HISS predicts that monoclinic InPdSr (space group C2/m, No. 12) has an average DOS within approximately ±0.2 eV of the Fermi level of 0.483 states/eV per atom.
HSE06 gives hexagonal Sn2Al3ZnCa3 (space group P-62m, No. 189) an average DOS within approximately ±0.2 eV of the Fermi level of 0.289 states/eV per atom.